Simulation summary

compound  system  theory  remark  kinetic energy of the oxygen atom's motion normal to the surface at 45.57 fs into the trajectory [eV]  kinetic energy of the oxygen atom's motion normal to the surface at 53.79 fs into the trajectory [eV]
bare tetragonal SrTiO3(001), SrO-ended  recoil ejection of O from the surface, kick along the outward normal to the O atom, which has 1 O-Ti and 4 O-Sr bonds to the surface and is outermost, 1.21 nm² cell at 0 K, one trajectory after a recoil of 10.05 eV  r²SCAN molecular dynamics  the fragment may still share charge with the slab where its flight was stopped  2.62  2.29